Simulation summary

At the r2SCAN+rVV10 level, O-deficient orthorhombic Pca2_1 Hf<sub>0.5</sub>Zr<sub>0.5</sub>O<sub>2</sub> with uncompensated vacancies on 1.56% of the O sites ((111) film, ε<sub>xx</sub> = ε<sub>yy</sub> = -2%, single SQS cell (Hf<sub>16</sub>Zr<sub>16</sub>O<sub>63</sub>)) shows an average polar distortion amplitude per anion, measured from the fluorite positions of 0.309 angstrom.